DFT results

crystal & case & theory & bond length from Ce to the ligand's carboxyl O [Å] & bond length from Ce to the ligand's alcohol OH [Å] & shortest bond length from Ce to water [Å] & longest bond length from Ce to water [Å] \\
\hline
[Ce(C$_{3}$H$_{5}$O$_{3}$)(H$_{2}$O)$_{7}$]²⁺(aq) & tricapped trigonal prismatic, doublet, ligand bound by 1 alcohol OH and 1 carboxyl O, protonated at coordinated alcohol O; ligand, in any protonation state: L-lactate & B3LYP-D4/C-PCM with no outer waters & 2.449 & 2.541 & 2.599 & 2.649 \\